{"compound": "(CH₃)₂NNH₂ adsorbate on Ru(0001) with a preadsorbed Me-amd density of 3.1 nm⁻²", "system": "1.59 nm² cell, Me-amd: N,N'-dimethylacetamidinate", "method": "RPBE//rev-vdW-DF2", "remark": "the same calculation in rev-vdW-DF2 missed its lab check on clean surfaces; the clean surface's cell may differ in width", "shift in adsorption energy vs. the clean surface (positive if weaker) [eV]": 2.15}